First-principles data

Q: What does PBEsol give for tetragonal BaSrAg₂Te₂F₂ (P4mm)?
A: The enthalpy of formation is -1.95 eV per atom.

Task: estimate the vdW-DF-cx result for tetragonal CuAl₃P₂Te₂ (P4̄m2).
Answer: enthalpy of formation -0.39 eV per atom

Task: estimate the PBEsol result for cubic Ca₂ZrTaO₆ (Fm3̄m).
Answer: enthalpy of formation -3.02 eV per atom

Q: What does PET-OMat-S (machine-learned potential) give for hexagonal Nb₃MoCo₃Al (P6̄m2)?
A: The enthalpy of formation is 0.14 eV per atom.

Task: estimate the HSE06 result for LaWN3 (C2/m).
Answer: enthalpy of formation -0.95 eV per atom

Q: What does SCAN+rVV10 give for Ni6PtGe4 (P3m1) (remark: doubtful: it includes the strain energy of another functional's geometry)?
A: The enthalpy of formation is -0.28 eV per atom.

Task: estimate the HSE06 result for tetragonal Sr₂NiH₄ (I4/mmm).
Answer: enthalpy of formation -0.45 eV per atom

Q: What does WC give for rhombohedral TlScF₆ (R3̄) (remark: doubtful: it includes the strain energy of another functional's geometry)?
A: The enthalpy of formation is -2.83 eV per atom.

Q: What does r2SCAN give for tetragonal HfZr₂Ag (P4/mmm)?
A: The enthalpy of formation is -0.08 eV per atom.

Task: estimate the PBEsol result for trigonal Sr₅PbSe₆ (P3̄1m).
Answer: enthalpy of formation -1.73 eV per atom

Task: estimate the PBEsol result for orthorhombic Ag₂ZnSnS₂Te₂ (Aem2).
Answer: enthalpy of formation -0.19 eV per atom

Task: estimate the PBEsol result for monoclinic Zn₅S₂SeTe₂ (C2/m).
Answer: enthalpy of formation -0.34 eV per atom